At the LAK on r2SCAN geometries level, an In atom (neighbours O at 2.06, 2.10, 2.13, 2.18 and 2.23 Å; H at 2.30 Å; nearest metal Ga at 2.90 Å; 2.3 Å from the defect) at interstitial H (charge 0; as H on metal; nearest metals In at 2.3 Å, In at 2.5 Å, In at 2.6 Å, Ga at 2.7 Å and In at 2.8 Å) in reduced-density amorphous InGaZnO4 (ρ = 4.75 g cm⁻³) (remark: a learned potential made the glass; the structure isn't a minimum in HSE06; this form is never the stable one in HSE06) shows a spin-up minus spin-down s-electron count in the atomic PAW sphere of -0.008 electrons, an on-site p spin magnetisation within the PAW radius of -0.003 electrons and a l = 2 spin population in the atom's PAW augmentation sphere of 0.007 electrons.